* Si dangling bond with three C neighbors and an added F atom near the polar 4H-SiC/SiO2 interface in model 3, 4H-SiC(0001) Si-face/SiO2, interface no. 1, 0.7 Å on the semiconductor side: r2SCAN meta-GGA (remark: one site in one model; the site was built around H, so may be tight; a lower structure may be missing; not checked against measurements) binding energy (positive if bound) relative to interstitial F 7.1 Å into the 4H-SiC (Fermi level at the VBM of 4H-SiC) 5.89 eV, binding energy (positive if bound) relative to interstitial F 7.1 Å into the 4H-SiC (Fermi level at mid-gap of 4H-SiC) 6.76 eV, binding energy (positive if bound) relative to interstitial F 7.1 Å into the 4H-SiC (Fermi level at the CBM of 4H-SiC) 5.29 eV